[r2SCAN] monoclinic Ba4 Er1 O12 Ru3 [Cm]: average QTAIM charge of Ba = 1.62 e, average QTAIM charge of Er = 2.16 e, average QTAIM charge of Ru = 1.84 e, average QTAIM charge of O = -1.18 e
[r²SCAN+rVV10] PbPuBr6 [C2/m]: average QTAIM charge of Pb = 1.24 e, average QTAIM charge of Pu = 2.06 e, average QTAIM charge of Br = -0.55 e
[r²SCAN+rVV10] monoclinic Cs3 S3 Sn1 [C2/c]: average QTAIM charge of Cs = 0.80 e, average QTAIM charge of Sn = 1.13 e, average QTAIM charge of S = -1.18 e
[r²SCAN+U] orthorhombic Bi1 Cr1 O9 Se3 [P2₁2₁2₁]: average QTAIM charge of Bi = 2.09 e, average QTAIM charge of Cr = 1.94 e, average QTAIM charge of Se = 2.10 e, average QTAIM charge of O = -1.15 e
[r2SCAN] triclinic Ca2 La1 Sr6 [P-1]: average QTAIM charge of Sr = 0.53 e, average QTAIM charge of Ca = -0.17 e, average QTAIM charge of La = -2.61 e
[r²SCAN+U] triclinic F34 Fe7 Pb7 [P-1]: average QTAIM charge of Pb = 1.67 e, average QTAIM charge of Fe = 2.06 e, average QTAIM charge of F = -0.77 e
[r²SCAN+rVV10] monoclinic palladium selenite (PdSeO₃) [C2/m]: average QTAIM charge of Pd = 0.98 e, average QTAIM charge of Se = 2.08 e, average QTAIM charge of O = -1.02 e
[r2SCAN] rhombohedral F12 Hg6 Na1 [R-3]: average QTAIM charge of Na = 0.90 e, average QTAIM charge of Hg = 1.26 e, average QTAIM charge of F = -0.70 e